Calculated properties

When V₂Zr₂HfN₅ (No. 166) is calculated with rSCAN, the mean density of states in a window of roughly ±0.2 eV centred on EF is 0.495 states/eV per atom.
We ran DFT-PBE on Mn2CuAuIn8 (P422) (+1% uniaxial strain along [110]) and found that its magnetization M is 0.0 μB/atom.